DFT results

When Hg replacing Zn (12-fold site) in tetragonal BaSi$_2$Zn$_6$ (P4/mmm, #123) (1 in 24) is calculated with r²SCAN (remark: doubtful), the electronic DOS in a window of about ±0.4 eV centered on the Fermi energy is 0.256 states/eV per atom.

We ran GGA-PBEsol on triclinic AgAs$_2$In (P$\bar{1}$, #2) and found that its electronic DOS in a window of about ±0.4 eV centered on the Fermi energy is 0.287 states/eV per atom.

When monoclinic BeRu$_4$Sn$_7$ (Cm, #8) (close pair) is calculated with WC, the electronic DOS in a window of about ±0.4 eV centered on the Fermi energy is 0.604 states/eV per atom.

When a neutral Mg vacancy (7-fold site) in trigonal La$_2$Mg$_6$Si$_3$ (P31m, #157) (66-atom cell) is calculated with GGA-PBEsol (remark: doubtful), the electronic DOS in a window of about ±0.4 eV centered on the Fermi energy is 0.325 states/eV per atom.